{"compound": "BiSb₃Se₃Te₃", "system": "sheet, +1% in-plane uniaxial strain perpendicular to the shortest lattice vector", "method": "DFT-LDA", "remark": "doubtful", "electron affinity (EA) [eV]": 5.05}
{"compound": "Sn₃S₂Se₄", "system": "sheet, under an in-plane biaxial strain of +1.6%", "method": "HSE", "remark": "doubtful", "electron affinity (EA) [eV]": 5.01}
{"compound": "WSSe", "system": "sheet, under an in-plane biaxial strain of +1%", "method": "HSE", "remark": "doubtful", "electron affinity (EA) [eV]": 4.18}
{"compound": "antimony tritelluride", "system": "sheet", "method": "r2SCAN+D3(BJ)", "electron affinity (EA) [eV]": 4.15}
{"compound": "tungsten diselenide", "system": "sheet, under an in-plane biaxial strain of +1%", "method": "GGA-PBEsol", "electron affinity (EA) [eV]": 3.63}
{"compound": "BiSbTe₃", "system": "sheet, under an in-plane biaxial strain of +3%", "method": "HSE06@PBE", "remark": "doubtful", "electron affinity (EA) [eV]": 4.53}
{"compound": "Sn₂HfSSe₅", "system": "sheet", "method": "DFT-LDA", "electron affinity (EA) [eV]": 5.77}
{"compound": "SbAlSeTe2", "system": "sheet", "method": "HSE", "remark": "doubtful", "electron affinity (EA) [eV]": 3.78}
{"compound": "phosphorus", "system": "sheet", "method": "PBE+D3", "electron affinity (EA) [eV]": 4.15}
{"compound": "BiSb₃Se₄Te₂", "system": "sheet, under an in-plane biaxial strain of +1.6%", "method": "r2SCAN+rVV10", "electron affinity (EA) [eV]": 4.96}
{"compound": "BiSbSe3", "system": "sheet, -2% biaxial strain in its plane", "method": "DFT-LDA", "remark": "doubtful", "electron affinity (EA) [eV]": 4.69}
{"compound": "ScSbSe₂Te", "system": "sheet, under an in-plane biaxial strain of +0.5%", "method": "DFT-LDA", "remark": "doubtful", "electron affinity (EA) [eV]": 4.25}
{"compound": "SnSb2S2Te2", "system": "sheet", "method": "revPBE", "remark": "doubtful", "electron affinity (EA) [eV]": 4.82}
{"compound": "tin(II) sulfide", "system": "sheet, at the lattice parameters of SnSe", "method": "GGA-PBE", "remark": "doubtful: a control may not isolate what it is meant to, or may not be quite as described", "electron affinity (EA) [eV]": 3.40}
{"compound": "ZnMg₂Cl₆", "system": "sheet", "method": "PBE+D3(BJ)", "electron affinity (EA) [eV]": 2.72}
{"compound": "BiAsSe₂Te", "system": "sheet", "method": "HSE06@PBE", "remark": "doubtful", "electron affinity (EA) [eV]": 4.72}
{"compound": "mercurous tungstate", "system": "sheet", "method": "AM05", "electron affinity (EA) [eV]": 3.93}
{"compound": "InSbSe₂Te", "system": "sheet", "method": "optB86b-vdW", "remark": "doubtful", "electron affinity (EA) [eV]": 5.16}
{"compound": "tungsten disulphide", "system": "sheet", "method": "DFT-LDA", "electron affinity (EA) [eV]": 3.95}
{"compound": "SiPH₆F", "system": "sheet", "method": "GGA-PBEsol", "remark": "doubtful", "electron affinity (EA) [eV]": 2.35}
{"compound": "Bi2Sb4Se6Te3", "system": "sheet", "method": "GGA-PBE", "electron affinity (EA) [eV]": 4.82}
{"compound": "MoSeTe", "system": "sheet", "method": "r²SCAN", "remark": "doubtful", "electron affinity (EA) [eV]": 3.40}
{"compound": "GaSe", "system": "sheet", "method": "HSE", "electron affinity (EA) [eV]": 3.44}
{"compound": "HfTe₂I₂", "system": "sheet", "method": "BLYP", "electron affinity (EA) [eV]": 3.90}